First-principles data

compound; symmetry; theory; remark; magnetic moment [μB/atom]
CdV2O6; Cmce, no. 64; r2SCAN+D4; -; 0.00
Bi2FeScO6; P21, no. 4; r2SCAN+U; -; 0.00
MgTiCl6; P-31m; r2SCAN+U+rVV10; -; 0.00
Ga3AlN4; P63mc; r²SCAN; -; 0.00
TlGeO3; Pm-3m, no. 221; r2SCAN+rVV10; -; 0.00
Pt7Cu; Fm-3m, no. 225; r²SCAN; -; 0.00
LiMgAgZnAs2; P-4m2, no. 115; r²SCAN; -; 0.00
SrGe2; I41/amd; r²SCAN; -; 0.00
Ti2Ta2C3O; R-3m, no. 166; r²SCAN; -; 0.00
FeAlN2; Pna21, no. 33; r²SCAN; -; 0.00
AlSi7C7N; R3m, no. 160; HSE06; -; 0.00
Sr5P3H; P63/mcm, no. 193; r2SCAN+rVV10; -; 0.00
NaSiN; R3m, no. 160; HSE06+D3; -; 0.00
BaMo3S6; Amm2, no. 38; r²SCAN; the magnetic order is undecided; 0.20
Tl2Ga4Te9; P4/m, no. 83; r²SCAN; -; 0.00
Li2LuYFe2H12; P3m1, no. 156; r²SCAN; -; 0.00
Li2Zn3Ge3O4N4; P2221, no. 17; HSE06; -; 0.00
WReB; P4/mbm, no. 127; r²SCAN; -; 0.00
NaPd3Hg5; P4/nmm, no. 129; r²SCAN; -; 0.00
BaMgBi2; I4/mmm; r2SCAN+rVV10; -; 0.00
Au3InO6; R-3m; r²SCAN; -; 0.00
Rb4Au3Br; Cmcm, no. 63; r²SCAN; -; 0.00
Te5Se; I4/mmm, no. 139; r2SCAN+rVV10; -; 0.00
YBiAl2O6; R3, no. 146; r²SCAN; -; 0.00
SrSnTeO6; P312, no. 149; HSE06; -; 0.00
Sr9O7; P-3m1, no. 164; r2SCAN+rVV10; -; 0.00
Li2BaSiSe4; I-42m, no. 121; r2SCAN+rVV10; -; 0.00
Ta7W; Im-3m; r²SCAN; -; 0.00
Sr3Nb3Mo4Se14F3; P-6, no. 174; r²SCAN; -; 0.00
BeSnSb2; P-4m2, no. 115; r2SCAN+rVV10; -; 0.00
ordered CuIn1.5Ga0.5; P-4m2, no. 115; r²SCAN; -; 0.00
W8Se9S16; P-3, no. 147; r2SCAN+rVV10; -; 0.00